Calculated properties

When HfO2 (space group P21212, orthorhombic) is calculated with r²SCAN, the formation energy from the elements is -3.7 eV atom⁻¹. As measured, HfO2 (phase not stated) has a formation enthalpy of -1140 kJ/mol, or -3.94 eV/atom (298 K). We ran r²SCAN on YCuOS (space group P4/nmm, tetragonal) and found that its bulk modulus B0 is 100 GPa.